Computed values

formula, symmetry, method, Ni²⁺ ³T_2 absorption band energy [eV], position of the ³A_2(³F) → ³T_1(³F) band of Ni²⁺ [eV], Ni²⁺ ³A_2 → ³T_1(P) transition energy [eV]
Ba₂ZnB₂O₆, "R3̄m, No. 166", NEVPT2, 0.91, 1.55, 3.19